MoSe<sub>2</sub>Te<sub>2</sub>W (P3m1), neutral point defect V<sub>Te</sub> (next to 3 Mo), supercell size: 24 atoms by rev-vdW-DF2 (remark: doubtful) -> total magnetic moment per cell 0.120 μB, maximum site-projected spin moment 0.038 μB
Al3GaN4 (Pm-3m), Sn substituting for Ga, 1 in 4 by PBE (remark: doubtful) -> total magnetic moment per cell 0.326 μB, maximum site-projected spin moment 0.049 μB